Simulation summary

At the HSEsol+SOC level, ordered Ta0.5Nb0.5Pt4 (P4/m) shows a calculated Eg of 0.00 eV.

According to PBEsol, In3AlSb4 (I-42m) (remark: doubtful: the gap is so narrow that the bands may be crossed or inverted) has a calculated Eg of 0.08 eV.

At the r2SCAN level, Na2Au2Se3S (Amm2) shows a calculated Eg of 0.73 eV.

According to HSE06, MgIn2SeS2Te (P1) (on the lattice of MgGa2SeS2Te) has a calculated Eg of 2.31 eV.